CuRhRaH₆ (space group R3m) by r2SCAN → magnetization M 0.00 Bohr magnetons per atom
La₂SiN₂S₂ (space group P1̄) by r²SCAN+rVV10 → volume 18.6 Å3/atom
SrYO₄B (space group P6̄2m) by r2SCAN → volume 14.2 Å3/atom
Ta6MnCo9Si2 (space group P-3m1) by r2SCAN → E_f -0.30 eV atom⁻¹
NbCu₂O₄F (space group Cmc2₁) by r2SCAN → density ρ 5.12 g/cm^3, energy relative to competing phases 94 meV per atom, cohesive energy of the solid 5.15 eV atom⁻¹
(KrF₂)₂·HF (space group Cm) by r²SCAN+rVV10 → bulk modulus 16 GPa
CoAu2Te5 (space group P21/m) by r²SCAN+rVV10 → volume 25.0 Å3/atom
ZnBaO (space group P4/nmm) by r2SCAN → E_f -1.82 eV atom⁻¹
Mn₂Be₂Zn₂Ba₂As₂Te₅ (space group I4̄m2) by r²SCAN+rVV10 → magnetization M 0.00 Bohr magnetons per atom
Si₃BP₅ (space group Cm) by PET-MAD, harmonic, on a structure that the potential relaxed and DFT didn't → MLIP-predicted lowest ω_opt(Γ) (< 0 if imaginary) 11 cm^-1, highest zone-centre mode wavenumber from an ML force field neglecting LO/TO splitting 766 cm^-1, lowest cell-doubling zone-boundary phonon frequency (MLIP, imaginary modes shown as negative) -17 cm^-1, MLIP minimum phonon frequency ω_min (negative if imaginary, otherwise 0) -17 cm^-1, MLIP maximum phonon frequency 766 cm^-1
WMn₃O₆ (space group Ia3̄) by r²SCAN+U → calculated lowest direct bandgap 1.52 eV
perovskite bismuth indate (space group Pna2₁) by HSE06 → calculated lowest direct bandgap 4.30 eV